Ge2SSe, sheet; HSEsol; VBM depth below vacuum: 4.68 eV